CsGaS₂ (space group #70) by GGA-PBE → calculated energy band gap 3.03 eV